Simulation summary

## (110)-oriented CuCl surface, reaction Cu* + Cl* + H2(g) → CuH* + HCl(g) at a top Cu atom (originally bonded to 3 Cl), 1.60 nm² supercell
RPBE//r2SCAN+rVV10 results
remark: not checked against measurements; the whole slab distorted, so it may not be the real surface
reaction energy of the ligand's uptake: 0.22 eV

## ZnF2(110), reaction Zn* + F* + CH3COOH(g) → Zn(CH3COO)* + HF(g) at a top Zn atom (originally bonded to 5 F), 1.65 nm² cell
rev-vdW-DF2//r2SCAN+rVV10 results
remark: not checked against measurements
reaction energy of the ligand's uptake: -0.60 eV

## clean CuO(111), reaction Cu(Me2amd)* + H(Me2amd)(g) → Cu(Me2amd)2* + H* (on O) (Me2amd = N,N'-dimethylacetamidinate) at a top Cu atom (originally bonded to 3 O), 1.39 nm² supercell
HSE06-D3(BJ)//r2SCAN+rVV10 results
remark: not checked against measurements; a state may be metastable; crowded by its periodic images; r2SCAN+rVV10 distorts this crystal's cell
reaction energy of the ligand's uptake: -0.64 eV

## MgF2(110), reaction Mg(Me2amd)* + F* + H(Me2amd)(g) → Mg(Me2amd)2* + HF(g) (Me2amd = N,N'-dimethylacetamidinate) at a top Mg atom (originally bonded to 5 F), 1.58 nm² cell
r2SCAN+rVV10 results
remark: not checked against measurements; a state may be metastable; crowded by its periodic images
reaction energy of the ligand's uptake: 1.82 eV

## fluorinated bixbyite In2O3(111), with 3.4 F per nm², reaction In* + F* + Hdmae(g) → In(dmae)* + HF(g) (dmae = 2-dimethylaminoethoxide) at a top In atom (originally bonded to 3 O and 3 F), 1.78 nm² cell
r2SCAN+rVV10 results
remark: not checked against measurements
reaction energy of the ligand's uptake: -0.72 eV

## fluorinated α-Al2O3(0001), with 10.2 F per nm², reaction Al* + THF(g) → Al(THF)* at a top Al atom (originally bonded to 3 F and 3 O), in a rebuilt form of the surface, 1.37 nm² cell
HSE06-D3(BJ)//r2SCAN+rVV10 results
remark: not checked against measurements; the surface has many rebuilt forms, and lower ones may exist
reaction energy of the ligand's uptake: -2.25 eV

## bare rutile-phase TiO2(110) slab, reaction Ti(tfac)3* + Htfac(g) → Ti(tfac)4* + H* (on O) (tfac = trifluoroacetylacetonate) at a top Ti atom (originally bonded to 5 O), 1.15 nm² supercell
r2SCAN+rVV10 results
remark: not checked against measurements; a state may be metastable; crowded by its periodic images; sensitive to the slab's thickness
reaction energy of the ligand's uptake: -1.01 eV

## HfF4(100) + 1 HfF4 unit, reaction Hf* + F* + CH3OH(g) → Hf(OCH3)* + HF(g) at the added Hf atom (originally bonded to 6 F), 1.52 nm² supercell
r2SCAN+rVV10 results
remark: not checked against measurements
reaction energy of the ligand's uptake: -0.03 eV

## (110)-oriented NiF2 surface, reaction Ni* + F* + CH3OH(g) → Ni(OCH3)* + HF(g) at a top Ni atom (originally bonded to 5 F), 1.20 nm² supercell
RPBE//r2SCAN+rVV10 results
remark: not checked against measurements
reaction energy of the ligand's uptake: 0.20 eV

## (01-12) surface of α-AlF3 at its hexacoordinate site, reaction Al(C2H5)* + F* + Zn(C2H5)2(g) → Al(C2H5)2* + ZnF(C2H5)(g) at a top Al atom (originally bonded to 6 F), 1.92 nm² supercell
HSE06-D3(BJ)//r2SCAN+rVV10 results
remark: not checked against measurements; a state may be metastable
reaction energy of the ligand's uptake: 2.06 eV

## (100)-oriented AgCl surface, reaction Ag* + pyridine(g) → Ag(py)* (py = pyridine) at a top Ag atom (originally bonded to 4 Cl), 1.81 nm² supercell
r2SCAN+rVV10 results
remark: not checked against measurements; the whole slab distorted, so it may not be the real surface
reaction energy of the ligand's uptake: -0.92 eV

## (-111)-oriented HfF4 surface, reaction HfH* + F* + H2(g) → HfH2* + HF(g) at a top Hf atom (originally bonded to 6 F), 1.78 nm² supercell
rev-vdW-DF2//r2SCAN+rVV10 results
remark: not checked against measurements
reaction energy of the ligand's uptake: 2.09 eV

## fluorinated (-111)-oriented slab of monoclinic ZrO2 with 18.0 × 10¹⁴ fluorine atoms per cm², reaction Zr* + F* + H2(g) → ZrH* + HF(g) at a top Zr atom (originally bonded to 6 F; already out on the surface, 6.4 Å from its lattice site), reconstructed surface, 1.33 nm² cell
RPBE//r2SCAN+rVV10 results
remark: not checked against measurements; includes a rearrangement of the surface; the surface has many rebuilt forms, and lower ones may exist; the surface is metastable, as it has a lower form
reaction energy of the ligand's uptake: 3.50 eV

## (111)-oriented BaF2 surface, reaction BaI* + F* + SiI4(g) → BaI2* + SiFI3(g) at a top Ba atom (originally bonded to 7 F), 1.48 nm² supercell
RPBE//r2SCAN+rVV10 results
remark: not checked against measurements; a state may be metastable
reaction energy of the ligand's uptake: -0.40 eV

## fluorinated rutile SnO2(110), with 9.3 F per nm², reaction Sn(acnac)2* + F* + Hacnac(g) → Sn(acnac)3* + HF(g) (acnac = 4-iminopent-2-en-2-olate) at a top Sn atom (originally bonded to 5 O and 1 F), 1.29 nm² cell
r2SCAN+rVV10 results
remark: not checked against measurements; a state may be metastable; crowded by its periodic images; sensitive to the slab's thickness
reaction energy of the ligand's uptake: 0.78 eV

## GaF3(01-12) surface at a six-coordinate site, reaction GaBr2* + F* + HBr(g) → GaBr3* + HF(g) at a top Ga atom (originally bonded to 6 F), 2.01 nm² supercell
RPBE//r2SCAN+rVV10 results
remark: not checked against measurements; a state may be metastable
reaction energy of the ligand's uptake: 0.63 eV

## (001)-oriented CuCl2 surface, reaction Cu* + Cl* + H(Me2amd)(g) → Cu(Me2amd)* + HCl(g) (Me2amd = N,N'-dimethylacetamidinate) at a top Cu atom (originally bonded to 4 Cl), 1.67 nm² supercell
rev-vdW-DF2//r2SCAN+rVV10 results
remark: not checked against measurements; a ligand is more a radical than an anion; a lower magnetic state may exist; its electronic state is in doubt
reaction energy of the ligand's uptake: 1.08 eV

## β-ZrF4(100) + 1 ZrF4 unit, reaction Zr(OH)* + F* + H2O(g) → Zr(OH)2* + HF(g) at the added Zr atom (originally bonded to 6 F), 1.54 nm² supercell
ωB97M-V//r2SCAN+rVV10 results
remark: not checked against measurements
reaction energy of the ligand's uptake: 0.17 eV

## fluorinated bixbyite Y2O3(111), F areal density 3.1 × 10¹⁴ cm⁻², reaction Y(HCOO)* + F* + HCOOH(g) → Y(HCOO)2* + HF(g) at a top Y atom (originally bonded to 3 O and 3 F), 1.94 nm² supercell
ωB97M-V//r2SCAN+rVV10 results
remark: not checked against measurements; a state may be metastable
reaction energy of the ligand's uptake: 0.13 eV

## (111)-oriented SrF2 surface, reaction Sr(OCH3)* + F* + CH3OH(g) → Sr(OCH3)2* + HF(g) at a top Sr atom (originally bonded to 7 F), 1.29 nm² supercell
rev-vdW-DF2//r2SCAN+rVV10 results
remark: not checked against measurements
reaction energy of the ligand's uptake: 0.84 eV

## fivefold site of ScF3(100), reaction Sc(OH)2* + F* + H2O(g) → Sc(OH)3* + HF(g) at a top Sc atom (originally bonded to 5 F), 1.62 nm² supercell
rev-vdW-DF2//r2SCAN+rVV10 results
remark: not checked against measurements; includes a rearrangement of the surface
reaction energy of the ligand's uptake: 0.58 eV

## Ni(111) with an adatom, reaction Ni(CH3COO)* + CH3COOH(g) → Ni(CH3COO)2* + 0.5 H2(g) at the added Ni atom (originally bonded to 3 Ni), 1.30 nm² cell
rev-vdW-DF2//r2SCAN+rVV10 results
remark: not checked against measurements
reaction energy of the ligand's uptake: -0.74 eV

## YF3(010) with one added YF3 unit, reaction Y* + F* + Al(CH3)3(g) → Y(CH3)* + AlF(CH3)2(g) at the added Y atom (originally bonded to 6 F), 1.66 nm² cell
RPBE//r2SCAN+rVV10 results
remark: not checked against measurements
reaction energy of the ligand's uptake: 0.64 eV

## (10-14)-oriented CoCl2 surface, reaction Co(NMe2)* + Cl* + HNMe2(g) → Co(NMe2)2* + HCl(g) at a top Co atom (originally bonded to 5 Cl), 1.49 nm² supercell
RPBE//r2SCAN+rVV10 results
remark: not checked against measurements; its electronic state is in doubt
reaction energy of the ligand's uptake: 1.20 eV

## bare Cu2O(111), reaction CuCl(PMe3)* + PMe3(g) → CuCl(PMe3)2* at a top Cu atom (originally bonded to 1 O), 1.24 nm² cell
RPBE//r2SCAN+rVV10 results
remark: not checked against measurements; a state may be metastable; its electronic state is in doubt
reaction energy of the ligand's uptake: 0.20 eV

## (001)-oriented SnF4 surface, reaction Sn(dmae)* + F* + Hdmae(g) → Sn(dmae)2* + HF(g) (dmae = 2-dimethylaminoethoxide) at a top Sn atom (originally bonded to 6 F), 1.65 nm² supercell
RPBE//r2SCAN+rVV10 results
remark: not checked against measurements
reaction energy of the ligand's uptake: 0.75 eV

## fluorine-passivated wurtzite ZnO(10-10) with 11.9 fluorine atoms per nm², reaction Zn(acnac)* + F* + Hacnac(g) → Zn(acnac)2* + HF(g) (acnac = 4-iminopent-2-en-2-olate) at a top Zn atom (originally bonded to 4 F and 1 O), 1.34 nm² supercell
r2SCAN+rVV10 results
remark: not checked against measurements; the surface is metastable, as it has a lower form
reaction energy of the ligand's uptake: -0.57 eV

## amorphous-state HfOF2, reaction HfBr3* + F* + SiBr4(g) → HfBr4* + SiFBr3(g) at a top Hf atom (originally bonded to 6 F), 1.39 nm² supercell
RPBE//r2SCAN+rVV10 results
remark: not checked against measurements; a state may be metastable; one site of one small amorphous model
reaction energy of the ligand's uptake: 0.66 eV

## (10-14)-oriented MnCl2 surface, reaction Mn(NMe3)* + NMe3(g) → Mn(NMe3)2* at a top Mn atom (originally bonded to 5 Cl), 1.58 nm² supercell
ωB97M-V//r2SCAN+rVV10 results
remark: not checked against measurements; a state may be metastable
reaction energy of the ligand's uptake: -0.40 eV

## fivefold site of CrF3(01-12), reaction Cr(NMe2)* + F* + HNMe2(g) → Cr(NMe2)2* + HF(g) at a top Cr atom (originally bonded to 5 F), 1.27 nm² supercell
rev-vdW-DF2//r2SCAN+rVV10 results
remark: not checked against measurements; a ligand is more a radical than an anion; a state may be metastable; another spin state is close in energy; electrons also move or pair; includes a change of distant moments; its electronic state is in doubt
reaction energy of the ligand's uptake: 0.79 eV

## LaCl3(10-10), reaction La(Me2amd)2* + Cl* + H(Me2amd)(g) → La(Me2amd)3* + HCl(g) (Me2amd = N,N'-dimethylacetamidinate) at a top La atom (originally bonded to 8 Cl), 1.96 nm² cell
ωB97M-V//r2SCAN+rVV10 results
remark: not checked against measurements; a state may be metastable
reaction energy of the ligand's uptake: 1.34 eV

## hexagonal La2O3(0001) with no adsorbed species, reaction La(tfac)* + Htfac(g) → La(tfac)2* + H* (on O) (tfac = trifluoroacetylacetonate) at a top La atom (originally bonded to 6 O), 1.20 nm² supercell
r2SCAN+rVV10 results
remark: not checked against measurements; crowded by its periodic images
reaction energy of the ligand's uptake: -2.60 eV